DFT results

Compound & System & Method & Remark & Result \\
\hline
gaseous CrO2(CH3)Cl & - & ωB97X-D3(BJ) & a species has a lower, rearranged form & magnitude of the dipole moment 2.36 D \\
single gas-phase pair of neutral B and Mg atoms & lowest electronic state found, positive if the Mg end is positive & scalar-relativistic r2SCAN & - & dipole at 2.2 Å internuclear separation 2.00 D \\